Calculated properties

Zn3STe2 in Cc | GGA-PBEsol (remark: doubtful) | static dielectric constant: 11.1
Y2Cl3I3 in P-6 | r²SCAN (remark: doubtful: it relaxed to a cell whose proportions differ from the given one's by over 8%) | static dielectric constant: 7.3